First-principles data

Crystal  Symmetry  Functional  Result
CaPtAs  I41md  r2SCAN  ε″ (interband, 0.5 eV) 48; ε″ (interband, 0.75 eV) 17; ε″ (interband, 1 eV) 14; ε″ (interband, 1.25 eV) 15; ε″ (interband, 1.5 eV) 11; ε″ (interband, 2 eV) 15
hexagonal ZrAuAl  P-6m2  r2SCAN  ε″ (interband, 0.5 eV) 0.52; ε″ (interband, 0.75 eV) 6.0; ε″ (interband, 1 eV) 29; ε″ (interband, 1.25 eV) 22; ε″ (interband, 1.5 eV) 18; ε″ (interband, 2 eV) 20
cubic Mg8Ni4B  Fd-3m  r2SCAN  ε″ (interband, 3 eV) 9.8; ε″ (interband, 5 eV) 3.4
monoclinic Rh4Si3As  Pm  r2SCAN  ε″ (interband, 3 eV) 17; ε″ (interband, 5 eV) 11
orthorhombic Ti2NbMo3  Cmmm  r2SCAN  ε″ (interband, 0.5 eV) 111; ε″ (interband, 0.75 eV) 48; ε″ (interband, 1 eV) 30; ε″ (interband, 1.25 eV) 31; ε″ (interband, 1.5 eV) 17; ε″ (interband, 2 eV) 18
tetragonal Mn2CrGa  P4/mmm  r2SCAN  ε″ (interband, 0.5 eV) 36; ε″ (interband, 0.75 eV) 44; ε″ (interband, 1 eV) 27; ε″ (interband, 1.25 eV) 24; ε″ (interband, 1.5 eV) 20; ε″ (interband, 2 eV) 15
Sr5Au6  Cmmm  r2SCAN  ε″ (interband, 0.5 eV) 40; ε″ (interband, 0.75 eV) 26; ε″ (interband, 1 eV) 22; ε″ (interband, 1.25 eV) 16; ε″ (interband, 1.5 eV) 12; ε″ (interband, 2 eV) 9.1
monoclinic BaAgN  C2/m  r²SCAN+rVV10  ε″ (interband, 3 eV) 4.1; ε″ (interband, 5 eV) 3.3
orthorhombic CaLaSn4  Cmcm  r2SCAN  ε″ (interband, 3 eV) 13; ε″ (interband, 5 eV) 6.2
tetragonal CaPt2SnSi  P4/nmm  r2SCAN  ε″ (interband, 3 eV) 5.8; ε″ (interband, 5 eV) 7.4
rhombohedral Y8As3PSe4  R-3m  r2SCAN  ε″ (interband, 3 eV) 5.9; ε″ (interband, 5 eV) 8.0
orthorhombic Sc3CBi  Cmcm  r2SCAN  ε″ (interband, 0.5 eV) 16; ε″ (interband, 0.75 eV) 19; ε″ (interband, 1 eV) 17; ε″ (interband, 1.25 eV) 12; ε″ (interband, 1.5 eV) 9.5; ε″ (interband, 2 eV) 11